Calculated properties

We ran B2GP-PLYP-D3(BJ)//ωB97X-D3(BJ) on the RhCl(CO)⁺ + CO + 2e⁻ channel in electron ionization of gas-phase RhCl(CO)2 (remark: not checked against measurements) and found that its thermochemical onset at 0 K is 11.32 eV.
We ran CCSD(T)//ωB97X-D3(BJ) on gas-phase negative ion formation via e⁻ + InF2I → InF2 + I⁻ (remark: not checked against measurements) and found that its thermochemical onset at 0 K is -0.35 eV.
When the gas-phase ion-pair formation e⁻ + MoCpCl(CO) → MoCl(CO)⁺ + Cp⁻ + e⁻ is calculated with PBE0-D3(BJ)//ωB97X-D3(BJ) (remark: not checked against measurements), the thermochemical onset at 0 K is 10.06 eV.
We ran PBE0-D3(BJ)//ωB97X-D3(BJ) on the gas-phase dissociative ionization e⁻ + NH3 → NH2 + H⁺ + 2 e⁻ and found that its thermochemical onset at 0 K is 18.05 eV.
We ran r²SCAN-D4//ωB97X-D3(BJ) on the gas-phase dissociative ionization e⁻ + Rh(EtCp)(CO) → Rh(EtCp) + CO⁺ + 2 e⁻ (remark: not checked against measurements; a ground state's spin is unsure) and found that its thermochemical onset at 0 K is 16.26 eV.
We ran PBE0-D3(BJ)//ωB97X-D3(BJ) on the gas-phase dissociative ionization e⁻ + BMe3(NH3) → BMe2(NH3) + CH3⁺ + 2 e⁻ (remark: not checked against measurements) and found that its thermochemical onset at 0 K is 13.96 eV.
We ran r²SCAN-D4//ωB97X-D3(BJ) on the gas-phase dissociative ionization e⁻ + GaMe(NH2)2 → GaMe(NH2)⁺ + NH2 + 2 e⁻ (remark: not checked against measurements) and found that its thermochemical onset at 0 K is 10.02 eV.
We ran CCSD(T)//ωB97X-D3(BJ) on the process e⁻ + CF3CF=CHF → CHFCFCF2⁻ + F (DEA, gas phase) (parent molecule: (Z)-1,2,3,3,3-pentafluoropropene) (remark: not checked against measurements) and found that its thermochemical onset at 0 K is 3.68 eV.
We ran PBE0-D3(BJ)//ωB97X-D3(BJ) on the Ru(CO)3(OH2)⁺ + CO + 2e⁻ channel in electron ionization of gas-phase Ru(CO)4(OH2) (remark: not checked against measurements) and found that its thermochemical onset at 0 K is 8.04 eV.
We ran PBE0-D3(BJ)//ωB97X-D3(BJ) on the gas-phase ion-pair formation e⁻ + AlCl3(NHMe2) → AlCl2(NHMe2)⁺ + Cl⁻ + e⁻ (remark: not checked against measurements) and found that its thermochemical onset at 0 K is 7.68 eV.
We ran r²SCAN-D4//ωB97X-D3(BJ) on the fragmentation of gaseous SbH2(SiH3) into SbH2 and SiH3⁻ upon electron capture (remark: not checked against measurements) and found that its thermochemical onset at 0 K is 1.04 eV.
We ran PBE0-D3(BJ)//ωB97X-D3(BJ) on the gas-phase ion-pair formation e⁻ + SiH3(OMe) → SiH3⁻ + OCH3⁺ (rearranged) + e⁻ (remark: not checked against measurements) and found that its thermochemical onset at 0 K is 10.45 eV.
When gas-phase negative ion formation via e⁻ + HfCl3Br → HfCl2Br + Cl⁻ is calculated with B2GP-PLYP-D3(BJ)//ωB97X-D3(BJ) (remark: not checked against measurements), the thermochemical onset at 0 K is 1.75 eV.
We ran CCSD(T)//ωB97X-D3(BJ) on the gas-phase dissociative ionization e⁻ + In(NMe2) → In⁺ + NMe2 + 2 e⁻ (remark: not checked against measurements) and found that its thermochemical onset at 0 K is 8.28 eV.
When the gas-phase ion-pair formation e⁻ + nPrSH → CH3CH2CH2S⁺ (rearranged) + H⁻ + e⁻ (parent molecule: 1-propanethiol) is calculated with r²SCAN-D4//ωB97X-D3(BJ) (remark: not checked against measurements), the thermochemical onset at 0 K is 9.77 eV.
When the gas-phase dissociative electron attachment e⁻ + InMe2(NH2) → InMe(NH2) + CH3⁻ is calculated with CCSD(T)//ωB97X-D3(BJ) (remark: not checked against measurements), the thermochemical onset at 0 K is 2.69 eV.
We ran B2GP-PLYP-D3(BJ)//ωB97X-D3(BJ) on the gas-phase dissociative ionization e⁻ + GeHI3 → GeI3 + H⁺ + 2 e⁻ (remark: not checked against measurements) and found that its thermochemical onset at 0 K is 16.44 eV.
When the gas-phase DEA channel SiCl2(SH) + e⁻ → SiCl2⁻ + SH is calculated with PBE0-D3(BJ)//ωB97X-D3(BJ) (remark: not checked against measurements), the thermochemical onset at 0 K is 0.89 eV.
We ran ωB97M-V//ωB97X-D3(BJ) on the gas-phase DEA reaction POCl + e⁻ → PCl⁻ + O (remark: not checked against measurements) and found that its thermochemical onset at 0 K is 5.44 eV.
When the gas-phase ion-pair formation e⁻ + Fe(CO)3(SMe2) → Fe(CO)2(SMe2)⁻ + CO⁺ + e⁻ is calculated with B2GP-PLYP-D3(BJ)//ωB97X-D3(BJ) (remark: not checked against measurements; a ground state's spin is unsure; spin-contaminated), the thermochemical onset at 0 K is 15.34 eV.
When the gas-phase ion-pair formation e⁻ + MeCpH → C5H5⁺ (SMILES [C]1=CC=CC1) + CH3⁻ + e⁻ (parent molecule: 1-methylcyclopentadiene) is calculated with ωB97M-V//ωB97X-D3(BJ) (remark: not checked against measurements; a ground state's spin is unsure), the thermochemical onset at 0 K is 12.80 eV.
We ran CCSD(T)//ωB97X-D3(BJ) on the gas-phase ion-pair dissociation e⁻ + PHF2 → PHF⁺ + F⁻ + e⁻ (remark: not checked against measurements) and found that its thermochemical onset at 0 K is 11.18 eV.
When the gas-phase dissociative ionization e⁻ + [CuBr]2 → CuBr⁺ + CuBr + 2 e⁻ is calculated with CCSD(T)//ωB97X-D3(BJ) (remark: not checked against measurements), the thermochemical onset at 0 K is 12.00 eV.
We ran CCSD(T)//ωB97X-D3(BJ) on the gas-phase dissociative ionization e⁻ + ZnCl(OMe) → Zn(OMe)⁺ + Cl + 2 e⁻ (remark: not checked against measurements) and found that its thermochemical onset at 0 K is 12.87 eV.
When the gas-phase dissociative ionization e⁻ + HCOF → FCO + H⁺ + 2 e⁻ is calculated with B2GP-PLYP-D3(BJ)//ωB97X-D3(BJ) (remark: not checked against measurements), the thermochemical onset at 0 K is 17.79 eV.
We ran B2GP-PLYP-D3(BJ)//ωB97X-D3(BJ) on the gas-phase dissociative ionization e⁻ + Rh(allyl)(CO)3 → Rh(allyl)(CO)2⁺ + CO + 2 e⁻ (remark: not checked against measurements) and found that its thermochemical onset at 0 K is 8.76 eV.
When the gas-phase dissociative electron attachment e⁻ + InCl2(NEt2) → InCl(NEt2)⁻ + Cl is calculated with ωB97M-V//ωB97X-D3(BJ) (remark: not checked against measurements), the thermochemical onset at 0 K is 1.25 eV.
When gas-phase negative ion formation via e⁻ + SiHClI2 → SiClI2 + H⁻ is calculated with r²SCAN-D4//ωB97X-D3(BJ) (remark: not checked against measurements), the thermochemical onset at 0 K is 2.74 eV.
We ran PBE0-D3(BJ)//ωB97X-D3(BJ) on the gas-phase dissociative ionization e⁻ + SiMe(OSiH3) → Si(OSiH3)⁺ + CH3 + 2 e⁻ (remark: not checked against measurements) and found that its thermochemical onset at 0 K is 9.44 eV.
When the gas-phase reaction e + TiOCl2 → TiOCl + Cl⁺ + 2e is calculated with CCSD(T)//ωB97X-D3(BJ) (remark: not checked against measurements; some of this molecule's thresholds have a large triples correction), the thermochemical onset at 0 K is 17.67 eV.
We ran B2GP-PLYP-D3(BJ)//ωB97X-D3(BJ) on gas-phase negative ion formation via e⁻ + Ir(O)H → IrH + O⁻ (remark: not checked against measurements) and found that its thermochemical onset at 0 K is 3.47 eV.
When the gas-phase ion-pair formation e⁻ + GeCl(OMe) → GeCl⁺ + OCH3⁻ + e⁻ is calculated with PBE0-D3(BJ)//ωB97X-D3(BJ) (remark: not checked against measurements), the thermochemical onset at 0 K is 9.79 eV.